DFT results

vdW-DF3-opt2 run on Th3O2N2F2 (P-3m1, #164) finished: E_form = -3.26 eV atom⁻¹
r2SCAN+rVV10 run on RbIn3Br4 (Pmmn, #59) finished: E_form = -1.03 eV atom⁻¹